We ran DFT-PBEsol on HfS4Sn (Cmmm, No. 65) (at 3 GPa) and found that its density of states within about 0.2 eV of the Fermi level is 0.071 states/eV per atom.
When Li2TaNbO6 (C2) (-1% biaxial strain in the (100) plane) is calculated with DFT-PBEsol, the mean electron effective mass is 1.46 electron masses.
When CLi4SrTe (R3m, No. 160) (at 9 GPa) is calculated with PET-OMat-S (machine-learned potential), the lowest optical phonon at the zone centre (negative if imaginary) is 89.16 cm⁻¹.
When a sheet of HfS5SeSn2 is calculated with DFT-PBE, the electron affinity is 5.49 eV.
When AuCuMn2Sb2 (Cm, No. 8) (under uniaxial strain of +0.5% in the [001] direction) is calculated with DFT-PBE, the net magnetic moment is 0.00 μB per atom.
We ran revTPSS on TaN (P-62m) (-1% biaxial strain in the (0001) plane) and found that its density of states within about 0.2 eV of the Fermi level is 0.093 states/eV per atom, its energy relative to the unstrained cell is 4.998 meV/atom and its mean in-plane stress, positive in tension is -6.971 GPa.
When GeHfO8Sn2 (Cm, No. 8) is calculated with DFT-PBE, the formation energy is -2.01 eV per atom.
When Cu6TaTi (Pmm2, No. 25) is calculated with revTPSS, the density of states within about 0.2 eV of the Fermi level is 0.476 states/eV per atom.